Computed values

SevenNet-l3i5+D3(BJ) (machine-learned potential) predicts that Mg4HgO5 (space group Immm) has a formation energy per atom of -2.2 eV per atom.